Calculated properties

compound & symmetry & system & functional & remark & result \\
\hline
FeSeS & Pmn21 & +1.5% shear strain between [010] and [001] & PBEsol & - & E_strain 1.453 meV atom⁻¹; shear stress σ_s 2.162 GPa \\
rutile SnO₂ & P4₂/mnm, #136 & +1.5% (100) biaxial strain, out-of-plane dimension fixed & PBEsol & - & E_strain 7.036 meV atom⁻¹; mean in-plane stress σ_∥ (positive = tensile) 6.409 GPa \\
tetragonal AgHg₂GaTe₄ & I4̄2m, #121 & -2.4% (001) biaxial strain & LDA & - & E_strain 5.588 meV atom⁻¹; mean in-plane stress σ_∥ (positive = tensile) -1.209 GPa \\
zinc-blende AlAs & F4̄3m, #216 & +1.5% (001) biaxial strain, out-of-plane dimension fixed & PBEsol & - & E_strain 4.938 meV atom⁻¹; mean in-plane stress σ_∥ (positive = tensile) 2.288 GPa \\
wurtsalt ZnZrN2 & P3m1 & +3% biaxial strain in the (0001) plane, other dimensions held & r²SCAN & - & E_strain 32.02 meV atom⁻¹; mean in-plane stress σ_∥ (positive = tensile) 13.14 GPa \\
antiperovskite Ti₃InN & - & -2% (001) biaxial strain & r²SCAN & doubtful & E_strain -4.388 meV atom⁻¹ \\
orthorhombic GeS & Pnma, #62 & shear strain of +3% between the [010] and [100] directions & rVV10 & - & E_strain 0.978 meV atom⁻¹; shear stress σ_s 0.477 GPa \\
wurtzite BP & - & +2.25% (112̄0) biaxial strain, out-of-plane dimension fixed & PET-OMAD-S (machine-learned potential) & - & E_strain 14.98 meV atom⁻¹; mean in-plane stress σ_∥ (positive = tensile) 8.806 GPa \\
tetragonal Au₂Cu₂SnSb & I4mm, #107 & +1% (001) biaxial strain & MACE-MPA-0 (machine-learned potential) & - & E_strain 0.882 meV atom⁻¹; mean in-plane stress σ_∥ (positive = tensile) 0.731 GPa \\
rhombohedral CrSiTe₃ & R3̄, #148 & +0.8% axial strain in the [11̄00] direction & PET-OMat-S+D3(BJ) (machine-learned potential) & - & E_strain 0.386 meV atom⁻¹; longitudinal stress in uniaxial tension (+) or compression (−) 0.609 GPa \\
orthorhombic ordered Ba₀.₅Sr₀.₅O₂ & Cmmm, #65 & +0.5% (100) biaxial strain & r2SCAN+D4 & - & E_strain 0.409 meV atom⁻¹; mean in-plane stress σ_∥ (positive = tensile) 0.841 GPa \\
trigonal ordered Sn₀.₂₅Ge₀.₁₂₅Si₀.₆₂₅ & P3m1, #156 & +1.6% (0001) biaxial strain & HISS+SOC & - & E_strain 7.141 meV atom⁻¹; mean in-plane stress σ_∥ (positive = tensile) 2.969 GPa \\
tetragonal Mg₂ZnO₃ & I4/mmm, #139 & -1.2% axial strain in the [110] direction & r²SCAN & - & E_strain 1.063 meV atom⁻¹; longitudinal stress in uniaxial tension (+) or compression (−) -2.939 GPa \\
tetragonal ordered CuIn₀.₅Ga₀.₅S₂ & I4̄, #82 & -0.75% axial strain in the [110] direction & PBEsol & - & E_strain 0.299 meV atom⁻¹; longitudinal stress in uniaxial tension (+) or compression (−) -0.655 GPa \\
orthorhombic BaCaBeSb₂ & Cmc2₁, #36 & -0.8% (100) biaxial strain & PET-OMat-S (machine-learned potential) & - & E_strain 0.939 meV atom⁻¹; mean in-plane stress σ_∥ (positive = tensile) -0.604 GPa \\
hexagonal MnCuGa & P6₃/mmc, #194 & +2.4% (112̄0) biaxial strain & SevenNet-l3i5 (machine-learned potential) & - & E_strain 5.250 meV atom⁻¹; mean in-plane stress σ_∥ (positive = tensile) 2.352 GPa \\
CaMg3Se4 & Cm & -3.6% uniaxial strain along [010], other dimensions held & vdW-DF3-opt1 & - & E_strain 7.340 meV atom⁻¹; longitudinal stress in uniaxial tension (+) or compression (−) -2.329 GPa \\
cubic BaZrO₃ & - & shear strain of +1.5% between the [110] and [001] directions & r²SCAN & - & E_strain 0.950 meV atom⁻¹; shear stress σ_s 1.365 GPa \\
FePt2Ni & P4/mmm & -1.5% uniaxial strain along [001] & MACE-MPA-0 (machine-learned potential) & - & E_strain 1.030 meV atom⁻¹; longitudinal stress in uniaxial tension (+) or compression (−) -1.686 GPa \\
hexagonal ordered Si₀.₅Ge₀.₅ & P6₃mc, #186 & -0.5% (101̄0) biaxial strain & r²SCAN & - & E_strain 0.672 meV atom⁻¹; mean in-plane stress σ_∥ (positive = tensile) -1.021 GPa \\
rhombohedral ordered Cd₀.₆Hg₀.₄Se & R3m, #160 & +1% (101̄0) biaxial strain, out-of-plane dimension fixed & PBEsol & - & E_strain 1.989 meV atom⁻¹; mean in-plane stress σ_∥ (positive = tensile) 1.102 GPa \\
orthorhombic TeSe₃O₈ & Ama2, #40 & -2% axial strain in the [010] direction & r2SCAN+D3(BJ) & - & E_strain 0.545 meV atom⁻¹; longitudinal stress in uniaxial tension (+) or compression (−) -0.587 GPa \\
LaLuCu2O2Se2 & P4mm & -2.4% uniaxial strain along [100], other dimensions held & PBEsol & - & E_strain 5.566 meV atom⁻¹; longitudinal stress in uniaxial tension (+) or compression (−) -4.618 GPa \\
monoclinic ordered LiTlS₀.₅Te₁.₅ & C2, #5 & -1% (001) biaxial strain & PBEsol & - & E_strain 0.741 meV atom⁻¹; mean in-plane stress σ_∥ (positive = tensile) -0.388 GPa \\
triclinic KB₃S₅ & P1, #1 & -1.2% axial strain in the [010] direction & BEEF-vdW & - & E_strain 1.444 meV atom⁻¹; longitudinal stress in uniaxial tension (+) or compression (−) -1.554 GPa \\
rhombohedral Pb₂CdSn₂S₅ & R3̄m, #166 & +1.5% (0001) biaxial strain, out-of-plane dimension fixed & WC & - & E_strain 5.004 meV atom⁻¹; mean in-plane stress σ_∥ (positive = tensile) 2.099 GPa \\
MgSiO3 post-perovskite & Cmcm & +2% uniaxial strain along [010] & PBEsol & - & E_strain 3.823 meV atom⁻¹; longitudinal stress in uniaxial tension (+) or compression (−) 7.455 GPa \\
rhombohedral Ga₅Al₂SbAs₆ & R3m, #160 & +3% axial strain in the [112̄0] direction & MACE-MPA-0 (machine-learned potential) & - & E_strain 5.298 meV atom⁻¹; longitudinal stress in uniaxial tension (+) or compression (−) 2.285 GPa \\
Pb5Se4Te & R-3m & +2% biaxial strain in the (0001) plane & LDA & - & E_strain 5.111 meV atom⁻¹; mean in-plane stress σ_∥ (positive = tensile) 1.430 GPa \\
hcp Ti & - & -1% axial strain in the [112̄0] direction & GFN1-xTB (tight binding) & - & E_strain 0.696 meV atom⁻¹; longitudinal stress in uniaxial tension (+) or compression (−) -1.737 GPa \\
B1 CaO & - & +2% (110) biaxial strain, out-of-plane dimension fixed & LDA & - & E_strain 9.806 meV atom⁻¹; mean in-plane stress σ_∥ (positive = tensile) 5.704 GPa \\
orthorhombic Si₇C & Pmm2, #25 & uniaxially strained by -2.4% along [100], zero transverse strain & HSE03 & - & E_strain 6.530 meV atom⁻¹; longitudinal stress in uniaxial tension (+) or compression (−) -5.196 GPa \\